Calculated properties

unsupported (011) nanosheet comprising 4 cationic layers of orthorhombic Pca21-Hf0.5Zr0.5O2, polar axis c, Hf and Zr in alternate planes, with 3 H2O taken up on each face and 1 × (H⁺ taken off on the positive face and H⁺ added on the negative face) per 37 Å² cell / r²SCAN+rVV10 (remark: not checked against measurements) / surface stress along the cell's 5.25 Å edge (positive if tensile): -0.35 N/m / surface stress perpendicular to the cell's 5.25 Å edge (positive if tensile): 0.67 N/m / magnitude of the shear surface stress along the cell's 5.25 Å edge: 0.10 N/m